DFT results

| Compound | Space group | measured | Theory | Remark | Calculated electronic band gap [eV] |
|---|---|---|---|---|---|
| CdCl6GeLi2 | No. 146 | - | DFT-HSE06 | - | 4.1 |
| MoNd2O10Se2 | No. 2 | - | DFT-HSE06 | 4f levels left out | 4.5 |
| Au2CaGaGe | No. 129 | - | DFT-r2SCAN | - | 0.0 |
| Al4GeSr2Zn3 | No. 115 | - | DFT-r2SCAN | - | 0.0 |
| FeLiO8Se2 | No. 12 | - | r2SCAN+U | - | 2.4 |
| C18H17BrO2S | P-1 | - | DFT-HSE06 | - | 4.5 |
| Ba2Cu | Pnma | - | r2SCAN+rVV10 | - | 0.0 |
| CrCuHfSe4 | No. 74 | - | DFT-HSE06 | - | 0.7 |
| GeLi3O8Rh3 | No. 166 | - | DFT-HSE06 | - | 3.3 |
| AlCuSeTe | No. 24 | - | DFT-HSE06 | - | 1.8 |
| PaS4U3 | No. 166 | - | DFT-HSE06 | - | 0.0 |
| F7Rb3Y | No. 8 | - | DFT-HSE06 | - | 3.1 |
| rock salt BaTe | No. 225 | - | DFT-HSE06 | - | 2.3 |
| GaCl4 | C2/m | - | DFT-HSE06 | - | 4.5 |
| AsF6ISe6 | No. 13 | - | DFT-HSE06 | - | 2.3 |
| I2LiO4Sb3 | No. 38 | - | DFT-r2SCAN | - | 1.7 |
| BCsNa2O11P2Y2 | No. 63 | - | DFT-HSE06 | - | 6.8 |
| N2Re | No. 14 | - | DFT-HSE06 | - | 0.2 |
| olivine Lu2S4Zn | - | band gap = 3.7 eV (olivine type) | DFT-HSE06 | - | 3.4 |
| MgO6Ra2Te | No. 225 | - | DFT-HSE06 | - | 3.6 |
| CaNi9Zn2 | No. 127 | - | DFT-r2SCAN | - | 0.0 |
| CaCl6Cs2Pu | No. 225 | - | DFT-HSE06 | - | 1.6 |
| SiTbTi | No. 129 | - | DFT-r2SCAN | 4f levels left out | 0.0 |
| Cl8Fe2NaTl | No. 12 | - | DFT-HSE06 | - | 3.3 |